First-principles data

Within DFT (r2SCAN), the (0001) surface of DyZrB4 in P6/mmm is found to have a WF of 3.04 eV.
Within DFT (r2SCAN), the Cu9Zn5 (01-18) surface in No. 166 is found to have a WF of 4.61 eV.